1. ZrN in P63/mmc, neutral Zr vacancy, 36-atom cell, N-rich: DFT (PBEsol) formation enthalpy 0.83 eV
2. PtSn3Se8 in P2/m, No. 10, neutral Se vacancy (site 3 of 4), 24-atom cell, chemical potentials of the pure elements: PBE+D3(BJ) formation enthalpy 1.46 eV
3. Ge2SSe in Pmn2_1, No. 31, neutral S antisite on the Se site, 32-atom cell, chemical potentials of the pure elements: MACE-MPA-0 (machine-learned potential) (remark: doubtful: it includes the strain energy of another functional's geometry) formation enthalpy -0.09 eV
4. InScYN3 in P3m1, No. 156, neutral Sc vacancy, 24-atom cell, chemical potentials of the pure elements: SevenNet-l3i5 (machine-learned potential) formation enthalpy 7.95 eV
5. Al2NP in P3m1, neutral Al vacancy (3-fold site), 36-atom cell, from the pure elements: DFT (PBEsol) formation enthalpy 2.95 eV
6. AlGa2InSb4 in Pmm2, No. 25, neutral Al antisite on the Ga site (site 1 of 2), -2.25% equibiaxial strain parallel to (100) ({100} of the underlying tetragonal lattice), 32-atom simulation cell, pure elements as reservoirs: DFT (PBEsol) (remark: doubtful) formation enthalpy 0.03 eV
7. Mo3WS6Se2 in Cm, No. 8, neutral S vacancy (site 2 of 6), 24-atom cell, chemical potentials of the pure elements: PBE+D3(BJ) formation enthalpy 3.53 eV
8. TaYBe2Si2 in P-3m1, No. 164, neutral Be self-interstitial, 24-atom cell, chemical potentials of the pure elements: PET-MAD-S 1.6 (machine-learned potential) formation enthalpy 1.67 eV
9. TiMoSi2 in Pmn21, neutral Mo-on-Ti antisite, 32-atom cell, from the pure elements: DFT (PBEsol) (remark: doubtful: it includes the strain energy of another functional's geometry) formation enthalpy 1.08 eV
10. Mo3TiS4Se4 in Pmm2, No. 25, neutral Se vacancy (next to 1 Mo and 2 Ti), 24-atom cell, chemical potentials of the pure elements: rev-vdW-DF2 formation enthalpy 1.76 eV
11. LuInAsCl, neutral Cl vacancy in a sheet, 36-atom cell, from the pure elements: DFT (PBEsol) formation enthalpy 4.31 eV
12. PtRb2I6 in Fm-3m, No. 225, neutral O at an interstitial site, 36-atom cell, chemical potentials of the pure elements: r2SCAN meta-GGA (remark: doubtful: it includes the strain energy of another functional's geometry) formation enthalpy 1.99 eV
13. Mg2SiGeO6 in Cm, No. 8, neutral Mg vacancy (6-fold site), 30-atom cell, chemical potentials of the pure elements: MACE-MPA-0 (machine-learned potential) formation enthalpy 7.54 eV
14. GeBiTe2 in R-3m, No. 166, neutral Bi vacancy, 28-atom cell, chemical potentials of the pure elements: DFT (PBEsol) formation enthalpy -0.52 eV
15. ZrHf2N4 in Pm, neutral N interstitial, 28-atom cell, from the pure elements: vdW-DF (remark: doubtful: it includes the strain energy of another functional's geometry) formation enthalpy 1.75 eV
16. TaMoS2Se2 in P-6m2, neutral Se-on-Ta antisite, 24-atom cell, from the pure elements: DFT (PBE) (remark: doubtful: it includes the strain energy of another functional's geometry) formation enthalpy 5.17 eV
17. chalcopyrite InLiTe2 in I-42d, No. 122, neutral In vacancy, 32-atom cell, chemical potentials of the pure elements: DFT (PBEsol) formation enthalpy 2.75 eV
18. Zn3Ag3Ge2 in Pmm2, No. 25, neutral Ag vacancy (site 1 of 2), 32-atom cell, chemical potentials of the pure elements: MACE-MPA-0 (machine-learned potential) formation enthalpy 0.24 eV
19. Mg4SiGe in P4/mmm, neutral Mg-on-Si antisite, 24-atom cell, from the pure elements: DFT (PBE) (remark: doubtful) formation enthalpy 2.26 eV
20. Al2KRbF8 in Cmmm, No. 65, neutral F vacancy (site 1 of 3), 24-atom cell, chemical potentials of the pure elements: DFT (PBEsol) formation enthalpy 6.60 eV
21. WSeS in C2/m, No. 12, neutral S antisite on the Se site (site 1 of 2), 24-atom cell, chemical potentials of the pure elements: PBE+D3(BJ) formation enthalpy -0.57 eV
22. In3NPAs in P3m1, No. 156, neutral As antisite on the P site (site 1 of 2), 36-atom cell, chemical potentials of the pure elements: MACE-MPA-0 (machine-learned potential) formation enthalpy 0.01 eV
23. WMo2ReS8 in Pmm2, neutral W-on-Mo antisite (site 2 of 2), 24-atom cell, from the pure elements: PBE+D3(BJ) (remark: doubtful: the cells may differ in a second way, such as a distortion that only some of them made, so their differences needn't come from the stated change) formation enthalpy 0.03 eV
24. AgAu3 in R-3m, No. 166, neutral Au vacancy (site 1 of 4), in the gold-rich limit, using a cell of 32 atoms: DFT (PBEsol) formation enthalpy 0.53 eV